DFT results

Neutral Sn_As in rock salt SnAs (As-rich limit, 32-atom supercell) was studied in DFT-PBEsol, where its formation energy equals 0.65 eV.